Computed values

gaseous SiF3N(CH3)2, 10 Pa diluted in 100 Pa N2 | unimolecular rate theory on CCSD(T)//PBE0-D3(BJ) (remark: the same calculation in ωB97M-V missed its lab check on main-group rates) | upper-limit log10 k_tot (k_tot in s⁻¹), single-step unimolecular dissociation, all channels, 100 °C: -32.6 | upper-limit log10 k_tot (k_tot in s⁻¹), single-step unimolecular dissociation, all channels, 200 °C: -21.6 | upper-limit log10 k_tot (k_tot in s⁻¹), single-step unimolecular dissociation, all channels, 300 °C: -14.4 | upper-limit log10 k_tot (k_tot in s⁻¹), single-step unimolecular dissociation, all channels, 400 °C: -9.4 | lower bound on the temperature at which the total one-step unimolecular decomposition rate reaches 0.01 s⁻¹: 635 °C
thermal AB-cycle ALD of NiSi (A = Ni(CO)4, B = SiH3N(CH3)2) on Ni/Si-terminated NiSi(111), doses: 10 Pa for 2 s then 100 Pa for 10 s, with 5 s purges | a mean-field microkinetic model on RPBE//rev-vdW-DF2 (worse than guessing on published processes) (remark: this model missed its lab check; growth from the precursor alone may be false; the model has no sink for the precursor's carbon, so any that stays limits growth; saturation is unsure, as dense layers rebuild the surface; no growth of NiSi; that may be false, as this functional puts deposition too far uphill) | net Ni atom uptake per ALD cycle at 300 °C: 0.00 atoms/nm² | net Si atom uptake per ALD cycle at 300 °C: 0.00 atoms/nm² | net Ni atom uptake per ALD cycle at 400 °C: 0.00 atoms/nm² | net Si atom uptake per ALD cycle at 400 °C: 0.00 atoms/nm²
amorphous InGaZnO_x (In/Ga/Zn molar ratio 1/4/1), Ga atom (bonded to 5 O; 3.74 Å from the defect) at an O vacancy holding one H (charge -1; as H on metal; the missing O was bonded to 3 Ga; nearest metals Ga at 1.5 Å, Ga at 1.6 Å, Ga at 2.1 Å, Ga at 2.7 Å and Ga at 3.4 Å) | r²SCAN (remark: such values missed their lab check; a learned potential made the glass; metals trap two of the electrons, and in HSE06 such forms are almost never as stable as charge +1) | C_Q(⁷¹Ga): 16.2 MHz | electric field gradient asymmetry parameter: 0.46
one Re atom on defect-free freestanding single-layer InSe | rev-vdW-DF2 on r²SCAN+rVV10 geometries (remark: the same calculation in r2SCAN+rVV10 missed its lab check; may not be converged; a second code binds it more weakly) | transition-state energy relative to the isolated atom, for passage through the sheet: -0.51 eV
2×1-reconstructed Si(001) with rebonded SB steps, otherwise H-terminated, reaction SiH4(g) → SiH3* + H* (dissociative adsorption; SiH3 goes to the Ge atom and H to the Si atom) at two neighbouring rebonded atoms at a step's foot (bare Si and bare Ge), A = 4.73 nm² per surface cell | rev-vdW-DF2//r²SCAN+rVV10 (remark: not checked against measurements) | adsorption energy prior to reaction, negative for binding: -0.51 eV | product energy referenced to the separated reactants: -2.20 eV
ScAl7N8 in Cm, #8, Hf-on-Sc substitution, alloy with an ordered atomic arrangement | DD-RSH-CAM | r_min(Hf–N), charge state q = +1: 2.01 Å | Hf dopant offset from the lattice site at q = +1: 0.01 Å | r_min(Hf–N), charge state q = 0: 2.02 Å | Hf dopant offset from the lattice site at q = 0: 0.12 Å | r_min(Hf–N), charge state q = -1: 2.02 Å | Hf dopant offset from the lattice site at q = -1: 0.19 Å
gas-phase reaction ScF3 → ScF2 + F | a collision-limit estimate on ωB97M(2)//PBE0-D3(BJ) (remark: not checked against measurements) | log10 of an upper bound on the high-pressure rate constant in s⁻¹ at 200 °C: -54.7 | log10 of an upper bound on the high-pressure rate constant in s⁻¹ at 300 °C: -42.2 | log10 of an upper bound on the high-pressure rate constant in s⁻¹ at 400 °C: -33.4
fcc Ir bicrystal boundary of Σ3 asymmetric tilt type, (33-1)∥(1 1 13), tilt axis [1-10] | PBEsol+SOC + Landauer transport (remark: the same calculation in r2SCAN missed its lab check) | areal resistance: 0.433 fΩ m² | average electron reflection coefficient, incident from the (33-1) grain: 44.8 % | average electron reflection coefficient, incident from the (1 1 13) grain: 45.7 % | Landauer conductance per unit cross-sectional area: 1.047 ×10¹⁵ S/m²